First-principles data

the gas-phase reaction Mo(MeCp)(CO)2(NO) + Si(NH2)4 → Mo(NHSi(NH2)3)(CO)2(NO) + MeCpH, second reactant: a molecular model of an amino group; surface modeled: silicon nitride; MeCpH: 1-methylcyclopentadiene
functional: ωB97X-D3(BJ)
remark: the new group bends back onto the metal, which a surface may not allow
entropy of reaction at 298 K and 1 bar: 17.1 J/(mol K)
vibrational zero-point term in ΔrH: -1.5 kJ/mol

monoclinic HfO2 (space group P21/c), C on O's site next to Mg on Hf's site, charge -1, spin 1/2, on the O site with 3 Hf at a mean 2.08 Å, about C1 symmetry, nucleus: O with 4 Hf at 2.11 to 2.28 Å, 2.54 Å from the atom with the most spin
functional: PBEsol on HSE06 geometries
remark: this charge is never the stable one; the sign means little, as η is near 1
quadrupolar coupling constant χ of oxygen-17: -1.00 MHz

bare Pt(111) surface, Ti atom (in Cl3Ti; bonded to 3 Cl, and to 3 Pt of the surface) of the adsorbed product of the step TiCl4 → TiCl3* + Cl*, adsorption density 0.94 nm⁻²
functional: PBEsol ΔSCF on r2SCAN+rVV10 geometries
remark: not checked against measurements; the program warned about the relaxation's electronic state; the product may have lower forms; less sure for a transition metal in a compound
EB(Ti 2p3/2) + Φ(adsorbate-free surface) − EB(Ti 2p3/2 of Ti bonded to 4 Cl in gas-phase TiCl4): -3.38 eV

amorphous gallium zinc oxide with an atomic Ga:Zn ratio of 1:2, O atom (bonded to 2 Ga and 1 Zn; 3.40 Å from the defect) at interstitial H (charge -1; as a hydroxyl; nearest metals Ga at 2.3 Å, Zn at 2.4 Å, Zn at 2.6 Å, Zn at 2.7 Å and Zn at 3.0 Å)
functional: r²SCAN
remark: such values missed their lab check; a learned potential made the glass; metals trap two of the electrons, and in HSE06 such forms are almost never as stable as charge +1; includes a lasting rearrangement of the glass
electric quadrupole coupling constant C_Q of the O-17 nucleus: -4.16 MHz
η (EFG): 0.74

4H-carborundum, V_{C}–P_{Si} pair, 4H polytype, charge +2, C3v symmetry, atom: the defect's P, with 3 C as neighbours
functional: r²SCAN
ωE (stiffest axis, all other atoms clamped): 467 cm^-1
Einstein wavenumber along the intermediate principal axis (all other atoms fixed): 464 cm^-1
Einstein wavenumber along the softest principal axis (all other atoms fixed): 351 cm^-1

the gas-phase protolysis WH2Cp2 + CH3CH(CH3)OH → WH(CH3CH(CH3)O)Cp2 + H2
functional: transition-state theory with Eckart tunneling on r2SCAN-D4//ωB97X-D3(BJ)
remark: the same calculation in ωB97M-V missed its lab check on rates
log10 k at 100 °C (high-pressure limit, k in cm³ molecule⁻¹ s⁻¹): -43.6
log10 k at 200 °C (high-pressure limit, k in cm³ molecule⁻¹ s⁻¹): -37.7
log10 k at 300 °C (high-pressure limit, k in cm³ molecule⁻¹ s⁻¹): -33.8
log10 k at 400 °C (high-pressure limit, k in cm³ molecule⁻¹ s⁻¹): -31.0

hydroxylated α-Al2O3(1-102), with 4.1 terminal OH and 4.1 bridging OH per nm², ordered monolayer of the aminosilane C14H16F17NSi (O-H* + R-SiMe2(NMe2) → O-SiMe2R* + HNMe2, R = 1H,1H,2H,2H-perfluorodecyl), 2.74 molecules per nm², 2 per cell
functional: rev-vdW-DF2
total number of gauche linkages in the tails: 0 per cell
mean number of surface anchoring bonds: 1 per molecule
mean Si_ads–O_surf bond length: 1.65 Å

the gas-phase ion-pair formation e⁻ + V(SiMe3)Cl3 → V(SiMe3)Cl2⁺ (rearranged) + Cl⁻ + e⁻
functional: B2GP-PLYP-D3(BJ)//ωB97X-D3(BJ)
remark: not checked against measurements; spin-contaminated
thermochemical threshold at 0 K: 6.33 eV